First-principles data

Compound  System  Functional  Remark  Equilibrium charge state over the entire bandgap of amorphous InGaZnO4 [e]
Ti on Ga's site near the interface of amorphous Al2O3 on amorphous InGaZnO4  2.2 Å into the amorphous InGaZnO4 from interface 1  r²SCAN  one site in one model; shallow levels aren't counted  1
O vacancy plus added H and F near the interface between amorphous SiO2 and the amorphous InGaZnO4 beneath it  in the amorphous InGaZnO4, 0.8 Å away from interface 1  r²SCAN  one site in one model; shallow levels aren't counted  2